MnFeCoNi2 (Pm) (1 + 1 superlattice) was studied in LDA, where its calculated energy band gap equals 0.00 eV.

Within PBE, ordered MgTe0.5Se0.5 (P4/mmm) ((1,1) superlattice) is found to have a harmonic average of the effective mass of holes over crystal directions of 0.304 mₑ, an arithmetic mean of the Voigt and Reuss shear moduli of 34.85 GPa, an aggregate Young's modulus Y (VRH) of 85.62 GPa, an isotropic Poisson ratio (VRH) of 0.229, a longitudinal acoustic velocity (polycrystalline average) of 4.725 km s⁻¹ and a speed of sound (shear waves, polycrystal) of 2.803 km s⁻¹.

Within CHGNet 0.3.0 (machine-learned potential), intermetallic LiSc (P4/mmm) ((3,3) superlattice) (remark: doubtful: it relaxed to a cell whose proportions differ from the given one's by over 8%) is found to have a volume per atom of 22.0 Å³ per atom.

ZnAlPS (R3m) was studied in BLYP, where its volume per atom equals 21.8 Å³ per atom.